DFT results

When full-Heusler Fe2MnSi (-0.75% uniaxial strain along [001]) is calculated with PET-OMat-S (machine-learned potential), the energy relative to the unstrained cell is 0.474 meV/atom and the uniaxial stress, positive in tension is -1.838 GPa.

When ZnCdSn3O8 (Cm) (+1% uniaxial strain along [010]) is calculated with r²SCAN, the energy relative to the unstrained cell is 0.967 meV/atom and the uniaxial stress, positive in tension is 2.373 GPa.